{"compound": "amorphous HfO2 surface bearing 6.7 OH groups per nm²", "system": "reaction C5H13O3Si* + H* → C5H14O3Si at a full inhibitor layer of trimethoxy(propyl)silane (bound by Si(nPr)(OMe)3 + H* → SiC5H13O2* + CH4O; 2.5 per nm²), 1.19 nm² surface unit cell", "method": "transition-state theory on rev-vdW-DF2//r2SCAN+rVV10", "remark": "r2SCAN+rVV10 missed its lab check on layers' densities and losses; a higher saddle may lie on the way; one patch of a glass that a learned potential made", "Arrhenius activation energy E_a,f of the forward step, T = 250 °C [eV]": 0.95, "base-10 logarithm of the forward rate constant in s⁻¹ at 250 °C": 5.1, "base-10 logarithm of the reverse rate coefficient in s⁻¹ at 250 °C": 12.7}
{"compound": "amorphous Al2O3 surface bearing 7.2 OH groups per nm²", "system": "reaction C4H11O3Si* + H* → C4H10 + H2O3Si* at a full inhibitor layer of butyltrihydroxysilane (bound by Si(nBu)(OH)3 + OH* → SiC4H11O3* + H2O; 3.6 per nm²), 1.11 nm² surface unit cell", "method": "transition-state theory on ωB97M-V//r2SCAN+rVV10", "remark": "r2SCAN+rVV10 missed its lab check on layers' densities and losses; a higher saddle may lie on the way; one patch of a glass that a learned potential made; the slab has a lower form", "Arrhenius activation energy E_a,f of the forward step, T = 250 °C [eV]": 2.00, "base-10 logarithm of the forward rate constant in s⁻¹ at 250 °C": -6.5, "base-10 logarithm of the reverse rate coefficient in s⁻¹ at 250 °C": -12.3}
{"compound": "dried amorphous SiO2, with strained, exposed Si and 1.4 free OH per nm²", "system": "reaction C4H9S* → C4H8 + SH* at a full inhibitor layer of butanethiol (bound by BuSH → C4H9S* + H*; 0.7 per nm²), 1.45 nm² cell", "method": "transition-state theory on HSE06-D3(BJ)//r2SCAN+rVV10", "remark": "r2SCAN+rVV10 missed its lab check on layers' densities and losses; one patch of a glass that a learned potential made; the slab has a lower form", "Arrhenius activation energy E_a,f of the forward step, T = 250 °C [eV]": 2.42, "base-10 logarithm of the forward rate constant in s⁻¹ at 250 °C": -8.9, "base-10 logarithm of the reverse rate coefficient in s⁻¹ at 250 °C": -3.0, "decadic logarithm of the rate constant for release of the gaseous product from the surface in s⁻¹ at 250 °C": 12.4}
{"compound": "amorphous Si3N4, surface groups: 4.3 NH2/nm² + 4.3 NH/nm²", "system": "reaction C6H5S* + H* → PhSH at a full inhibitor layer of benzenethiol (bound by PhSH + NH2* → C6H5S* + NH3; 3.4 per nm²), 1.16 nm² surface unit cell", "method": "transition-state theory on HSE06-D3(BJ)//r2SCAN+rVV10", "remark": "r2SCAN+rVV10 missed its lab check on layers' densities and losses; from a constrained structure, not a true saddle; its edge-sharing tetrahedra may be unusually reactive; one patch of a glass that a learned potential made; the slab has a lower form; with estimated vibrations", "Arrhenius activation energy E_a,f of the forward step, T = 250 °C [eV]": 3.10, "base-10 logarithm of the forward rate constant in s⁻¹ at 250 °C": -16.4, "base-10 logarithm of the reverse rate coefficient in s⁻¹ at 250 °C": 11.3}